{"formula": "MoCu", "sg": "P21/m", "case": "on the lattice of MoAg", "xc": "hybrid DFT (HSE06)", "remark": "doubtful", "mean Fermi velocity [10⁵ m/s]": 5.381}
{"formula": "SrPbN2", "sg": "I-42d", "xc": "DFT (r2SCAN)", "computed smallest direct gap [eV]": 0.596}
{"formula": "Ti4Mo", "sg": "R-3m", "xc": "EAM (force field)", "volume [Å³ per atom]": 17.3}
{"formula": "FeCo2PtN", "sg": "P4/mmm", "xc": "SevenNet-0 (machine-learned potential)", "lowest optical phonon at the zone centre (negative if imaginary) [cm⁻¹]": 90.52}
{"formula": "CdLaYAl", "sg": "F-43m", "case": "on the lattice of MgLaYAl", "xc": "hybrid DFT (HSE06)", "computed band gap [eV]": 0.00}
{"formula": "Y2Cu2In", "sg": "Immm", "xc": "optB86b-vdW", "density of states within about 0.2 eV of the Fermi level [states/eV per atom]": 0.815}
{"formula": "KGaH4", "sg": "F-43m", "xc": "GAM", "formation energy [eV per atom]": -0.10}
{"formula": "CaLaPdZn2", "sg": "Imm2", "xc": "SevenNet-l3i5 (machine-learned potential)", "volume [Å³ per atom]": 23.1}